Task: estimate the r²SCAN + one-dimensional multiphonon theory with HSE06 coupling result for an Au interstitial in alpha-Al2O3 (space group R-3c, No. 167) (net spin 0 μB at charge +1 and 1 μB at charge 0, in a metastable form at charge +1) (remark: one charge is never the lowest (negative U); from an extrapolated curve; other routes probably dominate; such values missed their lab check badly, and real capture can be far faster).
Answer: direct multiphonon-emission cross section for conduction-band electron capture at 300 K, q = +1 6.5e-15 cm²

Q: What does DD-r²SCAN + one-dimensional multiphonon theory with HSE06 coupling give for Au on Si's site in β-Si3N4 (space group P63/m) (net spin 0 μB at charge -1 and 1 μB at charge -2, in a metastable form at charge -1) (remark: a lower electronic state was found; from an extrapolated curve; other routes probably dominate; such values missed their lab check badly, and real capture can be far faster)?
A: The hole capture cross section by direct multiphonon emission at 300 K for the defect in charge state -2 is 3.8e-22 cm².

Q: What does HISS + one-dimensional multiphonon theory with HSE06 coupling give for Y on Al's site next to a vacancy of Al in wurtzite AlN (space group P63mc) (net spin 1 μB at charge -2 and 0 μB at charge -3, in a metastable form at charge -2) (remark: from an extrapolated curve; other routes probably dominate; such values missed their lab check badly, and real capture can be far faster)?
A: The hole capture cross section by direct multiphonon emission at 300 K for the defect in charge state -3 is 9.4e-24 cm².

Q: What does HISS + one-dimensional multiphonon theory with HSE06 coupling give for F on C's site next to a vacancy of Si in 4H-SiC (space group P63mc) (on the hexagonal site of Si and the quasi-cubic site of C, net spin 2 μB at charge +1 and 1 μB at charge 0, in a metastable form at charge 0) (remark: from an extrapolated curve; other routes probably dominate; such values missed their lab check badly, and real capture can be far faster)?
A: The direct multiphonon-emission cross section for conduction-band electron capture at 300 K, q = +1 is 4.7e-19 cm².

Q: What does HISS + one-dimensional multiphonon theory with HSE06 coupling give for Ru on Hf's site in monoclinic HfO2 (space group P21/c) (net spin 2 μB at charge 0 and 1 μB at charge -1) (remark: the host also self-traps holes; from an extrapolated curve; other routes probably dominate; such values missed their lab check badly, and real capture can be far faster)?
A: The hole capture cross section by direct multiphonon emission at 300 K for the defect in charge state -1 is 7.2e-24 cm².

Q: What does HSE06 + one-dimensional multiphonon theory give for substitutional Sn on the Si site next to a vacancy on the O sublattice in low quartz (O2Si) (net spin 0 μB at charge 0 and 1 μB at charge -1) (remark: such values missed their lab check badly, and real capture can be far faster)?
A: The direct multiphonon-emission cross section for conduction-band electron capture at 300 K, q = 0 is 6.4e-15 cm², the direct multiphonon-emission cross section for conduction-band electron capture at 150 K, q = 0 is 9.2e-15 cm², the direct multiphonon-emission cross section for conduction-band electron capture at 450 K, q = 0 is 5.1e-15 cm², the direct multiphonon electron capture coefficient at 300 K for the defect in charge state 0 is 1.1e-07 cm³/s and the Eσ for electron capture near 300 K, initial charge state q = 0 is -0.01 eV.

Task: estimate the DD-r²SCAN + one-dimensional multiphonon theory with HSE06 coupling result for an indium–oxygen divacancy in GaInO4Zn (space group P2/m, No. 10) (with its cations ordered, on the In site with 6 O neighbours at a mean 2.19 Å and the O site with 3 In + 1 Zn neighbours at a mean 2.12 Å, net spin 2 μB at charge +1 and 1 μB at charge 0) (remark: one charge is never the lowest (negative U); from an extrapolated curve; such values missed their lab check badly, and real capture can be far faster).
Answer: hole capture cross section by direct multiphonon emission at 300 K for the defect in charge state 0 2.3e-15 cm²

Task: estimate the HISS + one-dimensional multiphonon theory with HSE06 coupling result for Re on Ga's site in wurtzite GaN (space group P63mc) (net spin 2 μB at charge +2 and 1 μB at charge +1) (remark: from an extrapolated curve; other routes probably dominate; depends on where the coupling is taken; such values missed their lab check badly, and real capture can be far faster).
Answer: direct multiphonon-emission cross section for conduction-band electron capture at 300 K, q = +2 3.4e-20 cm²

Q: What does DD-r²SCAN + one-dimensional multiphonon theory with HSE06 coupling give for a substitutional Rh impurity in Ge (net spin 1 μB at charge 0 and 0 μB at charge -1) (remark: the carrier changes its orbital on the way; from an extrapolated curve; such values missed their lab check badly, and real capture can be far faster)?
A: The direct multiphonon-emission cross section for conduction-band electron capture at 300 K, q = 0 is 3e-15 cm².

Q: What does HSE06 + one-dimensional multiphonon theory give for substitutional Cr on the In site in bixbyite In2O3 (on the In site with 6 O neighbours at a mean 2.18 Å, net spin 2 μB at charge +1 and 3 μB at charge 0, in a metastable form at charge +1) (remark: the host also self-traps holes; from an extrapolated curve; near or past the s-wave limit, so it only shows fast capture; such values missed their lab check badly, and real capture can be far faster)?
A: The hole capture cross section by direct multiphonon emission at 300 K for the defect in charge state 0 is 1.7e-14 cm², the hole capture cross section by direct multiphonon emission at 150 K for the defect in charge state 0 is 2.5e-14 cm², the hole capture cross section by direct multiphonon emission at 450 K for the defect in charge state 0 is 1.3e-14 cm², the nonradiative hole capture coefficient at 300 K, direct multiphonon emission, for a centre initially in charge state 0 is 9e-08 cm³/s and the Ea(σp) near 300 K, q = 0 before capture is -0.02 eV.

Q: What does HISS + one-dimensional multiphonon theory with HSE06 coupling give for substitutional Li on the Ga site in beta-Ga2O3 (space group C2/m, No. 12) (on the Ga site with 4 O neighbours at a mean 1.84 Å, net spin 1 μB at charge -1 and 0 μB at charge -2, in a metastable form at charge -2) (remark: the host also self-traps holes; from an extrapolated curve; other routes probably dominate; such values missed their lab check badly, and real capture can be far faster)?
A: The hole capture cross section by direct multiphonon emission at 300 K for the defect in charge state -2 is 8.9e-16 cm².

Task: estimate the DD-r²SCAN + one-dimensional multiphonon theory with HSE06 coupling result for Mn on Hf's site in HfZrO4 (space group Pc) (net spin 3 μB at charge 0 and 4 μB at charge -1) (remark: the host also self-traps holes; near or past the s-wave limit, so it only shows fast capture; such values missed their lab check badly, and real capture can be far faster).
Answer: hole capture cross section by direct multiphonon emission at 300 K for the defect in charge state -1 2e-15 cm²